Simulation summary

| Crystal | Case | Functional | Remark | Shortest Ir-C bond distance [Å] | Maximum bond distance r<sub>max</sub>(Ir–C) [Å] | r(Ir_ads–O_surf) [Å] | Shortest bond length Ir-Ir (to the surface) [Å] | Longest bond length Ir-Ir (to the surface) [Å] | Vertical distance above the highest heavy atom of the adsorbate-free surface [Å] |
|---|---|---|---|---|---|---|---|---|---|
| Ir(111), with a quarter layer of O in fcc hollows (2×2) | Ir atom (bonded to 5 C, and to O and 3 Ir of the surface) of intact adsorbed (1,3-cyclohexadiene)(methylcyclopentadienyl)iridium, coverage 0.98 per nm² | r2SCAN+rVV10 | partly dissociated, with a bond stretched by over 18%; a bond of the surface opens | 2.15 | 2.23 | 2.12 | 2.70 | 3.10 | 1.1 |